DFT results

According to HISS, the (100) surface plane of Ag₂Ga₂SSe₃ (space group C2, #5) (16.3 Å thick film) has a theoretical minimum direct band gap of 2.513 eV.